F6 In1 Mn1 Sc1 (P312, #149)
functional: r2SCAN + SOC
magnetic anisotropy constant: -0.0025 MJ/m³
magnetic anisotropy energy: -0.0025 meV per magnetic atom

Mn1 Te2 Y6 (P-62m, #189)
functional: r2SCAN + SOC
magnetic anisotropy constant: -0.16 MJ/m³
magnetic anisotropy energy: -0.24 meV per magnetic atom